Computed values

We ran rSCAN on MgO (Fm-3m) (+2.25% uniaxial strain along [111], other dimensions held) and found that its theoretical band gap is 5.4 eV. When unstrained MgO (Fm-3m) is measured, the band gap is 7.6 eV. We ran MACE-MPA-0 (machine-learned potential) on LaY2LuO6 (P3m1) (-1% biaxial strain in the (0001) plane) and found that its volume is 14 Å³ per atom. When NbFeIrNi (P2/m) is calculated with PBEsol+DMFT, the largest lasting moment of a d shell in the paramagnet is 1.194 μB, the largest instantaneous moment of a d shell is 2.079 μB and the mass enhancement of the quasiparticles is 2.297. When Sr2SCl2 (P-3m1) is calculated with rev-vdW-DF2 (remark: without LO-TO splitting), the highest zone-center phonon is 225 cm⁻¹. When MgCdSe₂ (R3m) (with the lattice vectors of MgZnSe₂) is calculated with DD-PBE0+SOC, the theoretical smallest direct gap is 2.745 eV. We ran SevenNet-0 (machine-learned potential) on In4AsSb3 (P3m1) and found that its formation energy is -0.1 eV per atom. We ran HSE06 on YRhPtZn (F4̄3m) and found that its volume is 17 Å³ per atom. We ran r²SCAN on Hf₂Ir (I4/mcm) (remark: without LO-TO splitting) and found that its highest zone-center phonon is 195 cm⁻¹.